Formula  Case  Theory  Gap of the paramagnet by DMFT [eV]  Paramagnet's largest lasting local moment along one axis by DMFT [μB]  Largest instantaneous local moment along one axis by DMFT [μB]
1T-Li₂MnO₂  double counting: following, kelvin: 600  PBEsol+DMFT at 600 K, paramagnetic  4.9  4.9  4.87